RPBE//rev-vdW-DF2 run on CH3F adsorbate on an ε-TaN(10-11) slab with N termination (remark: the same calculation in rev-vdW-DF2 missed its lab check on binding energies) finished: free energy of adsorption with harmonic vibrational contributions at 200 °C and 10 Pa = 0.82 eV, free energy of adsorption with harmonic vibrational contributions at 300 °C and 10 Pa = 1.04 eV, free energy of adsorption with harmonic vibrational contributions at 400 °C and 10 Pa = 1.25 eV
optB88-vdW//rev-vdW-DF2 run on SiO/W(110) (remark: the same calculation in rev-vdW-DF2 missed its lab check on binding energies) finished: free energy of adsorption with harmonic vibrational contributions at 200 °C and 10 Pa = -2.08 eV, free energy of adsorption with harmonic vibrational contributions at 300 °C and 10 Pa = -1.83 eV, free energy of adsorption with harmonic vibrational contributions at 400 °C and 10 Pa = -1.58 eV
optB88-vdW//rev-vdW-DF2 run on (CH3)2NNH2/Mo(110) (remark: the same calculation in rev-vdW-DF2 missed its lab check on binding energies) finished: free energy of adsorption with harmonic vibrational contributions at 200 °C and 10 Pa = -0.42 eV, free energy of adsorption with harmonic vibrational contributions at 300 °C and 10 Pa = -0.14 eV, free energy of adsorption with harmonic vibrational contributions at 400 °C and 10 Pa = 0.13 eV
optB88-vdW//rev-vdW-DF2 run on BH2OCH(CH2N(CH3)2)(CH3) adsorbed on Cu(111) (remark: the same calculation in rev-vdW-DF2 missed its lab check on binding energies) finished: free energy of adsorption with harmonic vibrational contributions at 200 °C and 10 Pa = 0.61 eV, free energy of adsorption with harmonic vibrational contributions at 300 °C and 10 Pa = 0.88 eV, free energy of adsorption with harmonic vibrational contributions at 400 °C and 10 Pa = 1.15 eV
rev-vdW-DF2 run on Al(CH3)F2* on Al-terminated Al3Ta(110) (remark: this method missed its lab check on binding energies) finished: free energy of adsorption with harmonic vibrational contributions at 200 °C and 10 Pa = -0.77 eV, free energy of adsorption with harmonic vibrational contributions at 300 °C and 10 Pa = -0.50 eV, free energy of adsorption with harmonic vibrational contributions at 400 °C and 10 Pa = -0.24 eV
optB88-vdW//rev-vdW-DF2 run on CH3CHCH2 on Mo/N-terminated β-Mo2N(001) (remark: the same calculation in rev-vdW-DF2 missed its lab check on binding energies) finished: free energy of adsorption with harmonic vibrational contributions at 200 °C and 10 Pa = -0.10 eV, free energy of adsorption with harmonic vibrational contributions at 300 °C and 10 Pa = 0.19 eV, free energy of adsorption with harmonic vibrational contributions at 400 °C and 10 Pa = 0.47 eV
optB88-vdW//rev-vdW-DF2 run on BH2N(C(CH3)(NCH(CH3)2))(CH(CH3)2)/Co(0001) (remark: the same calculation in rev-vdW-DF2 missed its lab check on binding energies) finished: free energy of adsorption with harmonic vibrational contributions at 200 °C and 10 Pa = -0.71 eV, free energy of adsorption with harmonic vibrational contributions at 300 °C and 10 Pa = -0.37 eV, free energy of adsorption with harmonic vibrational contributions at 400 °C and 10 Pa = -0.04 eV
r²SCAN+rVV10//rev-vdW-DF2 run on CH3Br adsorbed on Si-terminated hexagonal MoSi2(10-11) (remark: the same calculation in rev-vdW-DF2 missed its lab check on binding energies) finished: free energy of adsorption with harmonic vibrational contributions at 200 °C and 10 Pa = 0.63 eV, free energy of adsorption with harmonic vibrational contributions at 300 °C and 10 Pa = 0.83 eV, free energy of adsorption with harmonic vibrational contributions at 400 °C and 10 Pa = 1.03 eV
RPBE//rev-vdW-DF2 run on C2H2 adsorbed on the Al/Rh termination of RhAl(110) (remark: the same calculation in rev-vdW-DF2 missed its lab check on binding energies) finished: free energy of adsorption with harmonic vibrational contributions at 200 °C and 10 Pa = -0.44 eV, free energy of adsorption with harmonic vibrational contributions at 300 °C and 10 Pa = -0.18 eV, free energy of adsorption with harmonic vibrational contributions at 400 °C and 10 Pa = 0.07 eV
rev-vdW-DF2 run on CH3NCH2 adsorbed on Ni-terminated δ-Ni2Si(100) (axes b < a < c) (remark: this method missed its lab check on binding energies) finished: free energy of adsorption with harmonic vibrational contributions at 200 °C and 10 Pa = -0.24 eV, free energy of adsorption with harmonic vibrational contributions at 300 °C and 10 Pa = 0.00 eV, free energy of adsorption with harmonic vibrational contributions at 400 °C and 10 Pa = 0.25 eV
r²SCAN+rVV10//rev-vdW-DF2 run on AlH2Cl adsorbed on the Al/Ni termination of NiAl(110) (remark: the same calculation in rev-vdW-DF2 missed its lab check on binding energies) finished: free energy of adsorption with harmonic vibrational contributions at 200 °C and 10 Pa = -1.10 eV, free energy of adsorption with harmonic vibrational contributions at 300 °C and 10 Pa = -0.84 eV, free energy of adsorption with harmonic vibrational contributions at 400 °C and 10 Pa = -0.59 eV
optB88-vdW//rev-vdW-DF2 run on RuO2* on Al-terminated RuAl(100) (remark: the same calculation in rev-vdW-DF2 missed its lab check on binding energies) finished: free energy of adsorption with harmonic vibrational contributions at 200 °C and 10 Pa = -5.07 eV, free energy of adsorption with harmonic vibrational contributions at 300 °C and 10 Pa = -4.80 eV, free energy of adsorption with harmonic vibrational contributions at 400 °C and 10 Pa = -4.53 eV